With hybrid DFT (HSE06), we obtain for La2MoTe3O12 in Pnma an electronic permittivity of 3.67, a refractive index of 1.92, a birefringence of 0.047, a reflectance below the gap of 0.099 and an electronic polarisability of 33.1 Å³ per formula unit. With DFT (r2SCAN), we obtain for BaPdO2 in Cmcm an electronic permittivity of 4.48, an ionic permittivity of 5.29, a refractive index of 2.12, a birefringence of 0.390, a reflectance below the gap of 0.128 and an electronic polarisability of 9.75 Å³ per formula unit. Calculations on W3MoTe4Se4 in P3m1 with r2SCAN and r2SCAN+rVV10 yield an electronic permittivity of 13.7, an ionic permittivity of 0.57, a refractive index of 3.71, a birefringence of 1.406, a reflectance below the gap of 0.331 and an electronic polarisability of 53.4 Å³ per formula unit. Calculations on Ca2GeSiN4 in I-4 with hybrid DFT (HSE06) yield an electronic permittivity of 4.68, a refractive index of 2.16, a birefringence of 0.044, a reflectance below the gap of 0.135 and an electronic polarisability of 13.2 Å³ per formula unit. With hybrid DFT (HSE06), we obtain for LuTiO3 in Pnma an electronic permittivity of 4.80, a refractive index of 2.19, a birefringence of 0.084, a reflectance below the gap of 0.139 and an electronic polarisability of 7.53 Å³ per formula unit. With hybrid DFT (HSE06), we obtain for alpha-calcium fluoride an electronic permittivity of 2.12, a refractive index of 1.45, a birefringence of 0.000, a reflectance below the gap of 0.034 and an electronic polarisability of 2.60 Å³ per formula unit. When it is measured, the electronic permittivity is 2.06 (fluorite, at optical frequencies) and the refractive index is 1.43 (typical value). When CaF2 (Fm-3m) is measured, the size of the birefringence is 0.0025 (evaporated film, from columnar microstructure, optic axis normal to film). Calculations on Mg2Ga2Se3S2 in P-3m1 with r2SCAN and r2SCAN+rVV10 yield an electronic permittivity of 5.84, an ionic permittivity of 4.35, a refractive index of 2.42, a birefringence of 0.083, a reflectance below the gap of 0.172 and an electronic polarisability of 29.2 Å³ per formula unit. With DFT (r2SCAN), we obtain for anhydrite III (calcium sulfate) in P6_222 an electronic permittivity of 2.34, an ionic permittivity of 3.61, a refractive index of 1.53, a birefringence of 0.066, a reflectance below the gap of 0.044 and an electronic polarisability of 6.52 Å³ per formula unit. Measurements on it find a refractive index of 1.505 (soluble anhydrite). Measurements on CaSO4 (anhydrite, Cmcm) find an electronic permittivity of 2.5 (polycrystal, optical frequencies) and a size of the birefringence of 0.044 (at 589 nm, gamma minus alpha).